First-principles data

gaseous BMe2Ph, name: dimethyl(phenyl)borane by B2GP-PLYP-D3(BJ)//ωB97X-D3(BJ) (remark: not checked against measurements; more diffuse functions might bind the anion more) -> adiabatic electron affinity -0.05 eV, anion vertical detachment energy 0.08 eV
gaseous Ge(dmae)2, name: bis(2-dimethylaminoethoxo)germanium by r²SCAN-D4//ωB97X-D3(BJ) (remark: not checked against measurements; the ion is at best metastable) -> adiabatic electron affinity (the anion is rearranged) -0.47 eV, anion vertical detachment energy (the anion is rearranged) 0.86 eV
gaseous BCl(NC4H8), name: chloro(pyrrolidino)boron by ωB97M-V//ωB97X-D3(BJ) (remark: not checked against measurements) -> adiabatic electron affinity 0.64 eV
gaseous FeCpMe(CO)2, name: dicarbonyl(cyclopentadienyl)(methyl)iron by r²SCAN-D4//ωB97X-D3(BJ) (remark: not checked against measurements; the double hybrid and the other functionals disagree) -> adiabatic electron affinity 0.43 eV
gaseous AlMe2(NC4H8), name: dimethyl(pyrrolidino)aluminium by PBE0-D3(BJ)//ωB97X-D3(BJ) (remark: not checked against measurements; the ion is at best metastable) -> adiabatic electron affinity -0.10 eV, anion vertical detachment energy 0.57 eV
gaseous CoCp(NCMe), name: (acetonitrile)(cyclopentadienyl)cobalt by r²SCAN-D4//ωB97X-D3(BJ) (remark: not checked against measurements; a ground state's spin is unsure; the ion may have a lower form) -> adiabatic electron affinity 1.05 eV
gaseous FeBr(CO)3, name: bromotricarbonyliron by CCSD(T)//ωB97X-D3(BJ) (remark: not checked against measurements; a ground state's spin is unsure; spin-contaminated) -> adiabatic electron affinity 2.78 eV
gaseous SiMe2(hfac), name: (hexafluoroacetylacetonato)dimethylsilicon by ωB97M-V//ωB97X-D3(BJ) (remark: not checked against measurements) -> adiabatic electron affinity 1.69 eV
gaseous MnH2, name: manganese dihydride by CCSD(T)//ωB97X-D3(BJ) (remark: spin-contaminated) -> adiabatic electron affinity 0.28 eV
gaseous Zr(OMe)3(SMe2), name: (dimethyl sulfide)trimethoxozirconium by ωB97M-V//ωB97X-D3(BJ) (remark: not checked against measurements) -> adiabatic electron affinity (the anion is in loosely held pieces) 0.17 eV
gaseous MnCp(CNMe), name: (cyclopentadienyl)(methyl isocyanide)manganese by ωB97M-V//ωB97X-D3(BJ) (remark: not checked against measurements; spin-contaminated) -> adiabatic electron affinity 0.41 eV
gaseous B(OH2), name: aquaboron by B2GP-PLYP-D3(BJ)//ωB97X-D3(BJ) (remark: not checked against measurements; the neutral has a lower form; this method's vertical and adiabatic electronic energies are in an impossible order, so at least one is poor) -> adiabatic electron affinity (the anion is in loosely held pieces) 5.76 eV
gaseous Nb(O)HEt, name: ethylhydridooxoniobium by ωB97M-V//ωB97X-D3(BJ) (remark: not checked against measurements) -> adiabatic electron affinity (the anion is rearranged) 1.05 eV
gaseous BMe(NC4H8), name: methyl(pyrrolidino)boron by ωB97M-V//ωB97X-D3(BJ) (remark: not checked against measurements; the ion is at best metastable) -> adiabatic electron affinity -0.06 eV
gaseous FeCpEt(CO)2, name: dicarbonyl(cyclopentadienyl)(ethyl)iron by PBE0-D3(BJ)//ωB97X-D3(BJ) (remark: not checked against measurements; the double hybrid and the other functionals disagree) -> adiabatic electron affinity 0.34 eV
gaseous MoCl4(NiPr2), name: tetrachloro(diisopropylamido)molybdenum by ωB97M-V//ωB97X-D3(BJ) (remark: not checked against measurements) -> adiabatic electron affinity 3.49 eV